r²SCAN on r²SCAN+rVV10 geometries gives a free-standing (001) film of 6 cation layers cut from monoclinic (P21/c) ZrO2 (with 1 HCl taken up on each face per 27 Å² cell) (remark: not checked against measurements; sensitive to the arrangement of H) a vacuum-level difference ΔE_vac between the two sides (absolute value) of 0.04 eV.
LC-ωPBE-D3(BJ)/SMD//B3LYP-D4 predicts that aqueous Si–N bond cleavage by H2O, assisted by H3PO4, in the hydrogen-rich nitride or polysilazane cluster model SiH(NH2)2-NHSiH3 (3 further explicit waters, etchant at 1 mol/L, an alternative to the lowest path found, associative path) (remark: this method missed its lab check; rough, as a constrained structure stands in for a saddle; ωB97M-V's Si-N barriers are far below those from measured etch rates) has a Gibbs free energy barrier at 25 °C (largest rise from the reactants or any preceding minimum) of 43.2 kJ mol⁻¹.
rev-vdW-DF2 gives NH on NH-precovered Rh(111) (precoverage 7.9 nm⁻²) (1.01 nm² cell) a net charge of the adsorbed species by Bader analysis of -0.51 e, a ΔΦ_ads of -0.15 eV and a top harmonic vibrational frequency of the adsorbed species of 3298 cm-1.
HISS predicts that the fluorine interstitial in ZnGaInO4 [P2/m] (with its cations ordered, net spin 2 μB at charge +1 and 1 μB at charge 0, in a metastable form at charge 0) (remark: the same atoms are lower as another defect; such values missed their lab check) has a vertical photoluminescence energy for electron capture at charge +1 of 1.63 eV and an E_opt (vertical), hole photoionization to the valence band from charge +1 of 2.42 eV.
RPBE//rev-vdW-DF2 predicts that cyclo[C(CH2CH3)(O)CHCHCHCH] adsorbed on Ir(211) (remark: the same calculation in rev-vdW-DF2 missed its lab check) has a ΔE_form with CH4, H2O and H2 gases as the energy reference of 7.42 eV.
r²SCAN+rVV10 predicts that a free-standing fluorite-type CeO2 (Fm-3m) nanosheet with (111) faces and 5 cation layers (with 5 H2O taken up on each face per 51 Å² cell) (remark: not checked against measurements; some molecules are loosely bound and turn easily; sensitive to the arrangement of H; the k-mesh can miss a band edge) has an E_vac − E_CBM(bulk) averaged over both faces of 4.11 eV.
HSE06 on r²SCAN geometries predicts that an In atom (neighbours O at 2.11, 2.16, 2.17, 2.21 and 2.46 Å; nearest metal Zn at 3.02 Å; 2.11 Å from the defect) at an O vacancy (charge +1; the missing O was bonded to 3 In and 1 Zn; nearest metals Zn at 1.9 Å, In at 2.1 Å, In at 2.2 Å, In at 2.8 Å and Zn at 3.0 Å) in non-crystalline In–Ga–Zn oxide with [In]:[Ga]:[Zn] = 5:1:3 (remark: not checked against measurements; a learned potential made the glass; it may ionize in a larger cell; this method's Ga and In couplings were 30 to 70% too small in two measured radicals; the isotropic part lacks core polarization; this form is never the stable one in HSE06) has an isotropic hyperfine parameter a for In-115 of 1776 MHz, a principal value of A(¹¹⁵In) with the smallest magnitude of 1733 MHz, a ¹¹⁵In hyperfine coupling tensor principal component (intermediate in magnitude) of 1734 MHz and a strongest principal hyperfine coupling to the indium-115 nucleus of 1861 MHz.
r²SCAN ΔSCF on HSE06 geometries predicts that a Hf atom (bonded to 6 O at 1.99 to 2.63 Å; 2.1 Å from the defect's centre; 2.8 Å into the amorphous HfO2 from the interface) at an O vacancy (charge 0; 1.7 Å into the amorphous HfO2 from the interface) in a stack of a-HfO2 on a-Al2O3 (remark: atoms' shifts narrowly missed their lab check; one small model of the interface; the frozen core made Hf's shifts 21% too large in test molecules) has a XPS binding-energy shift of Hf 4f from the same atom's defect-free value of -0.38 eV.
scalar-relativistic r²SCAN predicts that an isolated pair of neutral Ca and Mn atoms (lowest electronic state found, positive if the Mn end is positive) has a dipole at 0.2 Å internuclear separation of 1.57 D, a dipole at 0.25 Å internuclear separation of 1.54 D, a dipole at 0.3 Å internuclear separation of -3.00 D, a dipole at 0.35 Å internuclear separation of -2.87 D, a dipole at 0.4 Å internuclear separation of -2.89 D and a dipole at 0.45 Å internuclear separation of -2.89 D.
transition-state theory on optB88-vdW//r²SCAN+rVV10 gives aniline adsorbed on Ru(0001), with a full layer of H in fcc hollows (1.01 nm² cell, gas at 10 Pa) (remark: not checked against measurements) a common logarithm of the fraction of sites occupied by the intact molecule at equilibrium at 250 °C, disregarding reactions of -5.4.
r²SCAN + T-matrix and Boltzmann transport predicts that lithium incorporated on the tin sublattice in rutile SnO2 (charge -3, no free-carrier scattering, 1e20 defects/cm³) (remark: this method missed its lab check on dopants that give free carriers; the defect's scattering is probably a little low) has a mean inverse phonon lifetime at 1.5 THz from defect-induced force-constant changes alone of 4.5 ns⁻¹, a mean inverse phonon lifetime at 2 THz from defect-induced force-constant changes alone of 130 ns⁻¹, a mean inverse phonon lifetime at 3 THz from defect-induced force-constant changes alone of 92 ns⁻¹, a mean inverse phonon lifetime at 4 THz from defect-induced force-constant changes alone of 100 ns⁻¹, a mean inverse phonon lifetime at 6 THz from defect-induced force-constant changes alone of 150 ns⁻¹ and a mean inverse phonon lifetime at 8 THz from defect-induced force-constant changes alone of 110 ns⁻¹.
hybrid DFT (HSE06) gives In2IrBa [Cmcm] (r2SCAN structure, axes a < c < b) a (ρ₀λ)_a, constant mean free path of 16.1 ×10⁻¹⁶ Ω m², a ρ₀λ product along b (constant mean free path approximation) of 34.8 ×10⁻¹⁶ Ω m², a resistivity–mean free path product for transport along c, constant-λ approximation of 18.4 ×10⁻¹⁶ Ω m² and a ρ·λ (constant-MFP model, with ρ taken as 3/Tr σ) of 20.7 ×10⁻¹⁶ Ω m².